DFT results

We ran a photodiode's simulation (drift-diffusion, with HSE06's gap and AMSET on r2SCAN's bands) on Mg₃TeO₆ (No. 148) (wavelength: 193, thickness: 1200, diameter: 40, bias: 3, gap: HSE06, bands: semilocal) and found that its quantum efficiency at 193 nm is 100 % and its saturation current density is 1683.5 A/cm².

We ran a photodiode's simulation (drift-diffusion, with HSE06's gap and AMSET on r2SCAN's bands) on AlN (No. 58) (wavelength: 193, thickness: 2000, diameter: 80, bias: 5, gap: HSE06, bands: semilocal) and found that its quantum efficiency at 193 nm is 100 %.